Computed values

ordered RuSi0.25Ge0.75 (space group Pm, No. 6), at a pressure of 6 GPa | DFT-PBE | N(E) within ~0.2 eV of E_F: 0.748 states/eV per atom
O6SnSr2Ti (space group I4/m, No. 87), -1.5% equibiaxial strain in (100) | MACE-MPA-0 (machine-learned potential) | E(ε) − E(0): 5.796 meV atom⁻¹ | average in-plane stress (tensile positive): -4.917 GPa
OSn, 2D slab | DFT-PBEsol | electron affinity (EA): 2.52 eV
YAuCu4 (space group F-43m) | DFT-PBE | lattice constant a: 7.147 Å | mass per unit volume: 9.825 g/cm^3 | average nearest-neighbor distance: 2.661 Å | shortest bond length from Y to its first coordination sphere: 2.965 Å | first-shell Y bond distance (max.): 3.095 Å
Cs3Nb2O9Ta (space group P4mm, No. 99) | DFT (LDA) | electron effective mass m*: 0.45 m0
FeNbO4 (space group Cmmm, No. 65) | DFT-PBEsol (remark: not the ground state) | magnetic moment per atom: 0.82 Bohr magnetons per atom
ordered CdS0.75Se0.25 (space group Cm, No. 8), -3% equibiaxial strain in (001) | PET-OMAD-S (machine-learned potential) | E(ε) − E(0): 10.21 meV atom⁻¹ | average in-plane stress (tensile positive): -2.166 GPa
MnPrSb (space group Pnma, No. 62) | DFT-PBE | lattice constant a: 7.706 Å | lattice parameter b: 4.478 Å | length of lattice vector c: 8.429 Å